Simulation summary

| compound | theory | log10 of the direct hole Auger coefficient Cp [cm⁶/s] |
|---|---|---|
| GaInSb$_2$ deformed to +1.1% strain | golden rule with model ε(q) on k·p from HSE with spin-orbit coupling, exact exchange interpolated by composition | -26.12 |